First-principles data

Compound & System & Functional & Remark & Potential energy referenced to the undisturbed surface and a distant projectile [eV] \\
\hline
clean Pt(111) & one impact of a neutral 6.8 eV Xe atom, incident at 45° from the normal, on a line that passes 1.17 Å from Pt at the top and 1.94 Å from Pt at the top, slab at 0 K, at the moment of the greatest force on the projectile & PBEsol on r2SCAN geometries & not checked against measurements; one trajectory, not a mean & 2.48 \\
fluorinated monoclinic HfO2(-111), with 18.3 F per nm² & one impact of a neutral 25 eV Ar atom, incident along the normal, on a line that passes 1.14 Å from F 1.0 Å above the top and 1.30 Å from Hf 0.5 Å below the top, slab at 0 K, at the moment of the greatest force on the projectile & PBEsol on r2SCAN geometries & not checked against measurements; one trajectory, not a mean & 5.31 \\